crystal & case & functional & remark & result \\
\hline
Si(100)(2×1)-H, one H atop each dimer atom & etch step H2O2(g) → H2O (near the surface, with no covalent bond to it) + O (on its neighbour Si and the site's own Si), with the surface's Si-Si (the named bond) parted (the first reaction of H2O2 near the Si-Si back bond of (*Si)2SiF2; once the site has reacted with 1 HF), periodic surface cell, 1.18 nm² in area & HSE06-D3(BJ)//r2SCAN+rVV10 & r2SCAN+rVV10 missed its lab check on barriers; another bond may react more easily & activation barrier relative to the adsorbed state 0.84 eV; TS energy relative to separated reactants 0.56 eV; reverse reaction barrier 6.00 eV; overall activation energy, taken as the largest climb from any state to a later one 0.84 eV \\
methylated amorphous SiO2 as a model for SiOCH, with 2.8 Si–CH3 nm⁻² and 1.4 OH nm⁻² & reaction O-H* + SiMe3(NMe2) → O-SiMe3* + HNMe2 (SiMe3(NMe2) = (dimethylamino)trimethylsilane), 1.45 nm² of surface per supercell & rev-vdW-DF2//r2SCAN+rVV10 & r2SCAN+rVV10 missed its lab check on barriers; one patch of a glass that a learned potential made; the slab may have a lower form & activation energy from the adsorbed state 0.52 eV; TS energy relative to separated reactants -0.27 eV \\